Formula & Case & Functional & Remark & Result \\
\hline
dimerized Si(100) (2×1) with a monolayer of H, one on each dimer atom & S atom (in COS; bonded to C, and to Si of the surface) of reacted COS (inserted into a surface Si-Si bond), coverage 0.85 per nm² & r2SCAN ΔSCF on r2SCAN+rVV10 geometries & its lab check passed, but had no case like this; other products may be lower & S 2p3/2 XPS binding energy referred to the vacuum level of the surface before adsorption and calibrated to a single measured peak 166.78 eV \\
pristine Ir(111) & S atom (in OS; bonded to O, and to 2 Ir of the surface) of reacted SOCl2 (split into OS (on Ir) and 2 × Cl (on Ir)), coverage 0.98 per nm² & PBEsol ΔSCF on r2SCAN+rVV10 geometries & other products may be lower & sulfur 2p3/2 electron binding energy below the Fermi level after calibration against a single experimental peak 163.46 eV \\
bare Mo(110) & S atom (bonded to H and C, and to 2 Mo of the surface) of intact adsorbed PhSH, coverage 0.89 per nm² & RPBE ΔSCF on r2SCAN+rVV10 geometries & its lab check passed, but had no case like this; at best metastable, as a reacted form is lower & sulfur 2p3/2 electron binding energy below the Fermi level after calibration against a single experimental peak 164.09 eV \\